Calculated properties

compound & theory & nitrogen-carbon distance in the activated complex (bond being broken) [angstrom] & ν_imag of the transition state (magnitude, slab frozen) [cm^-1] & net Bader charge of the adsorbate at the transition state [e] & zero-point energy contribution to the forward activation barrier [eV] \\
\hline
the reaction CH2CH2N(CH2)CH2* → CH2CH2NCH2* + CH2* on Al-terminated Ni2Al3(10-11) & rev-vdW-DF2 & 2.41 & 174 & -2.81 & -0.15 \\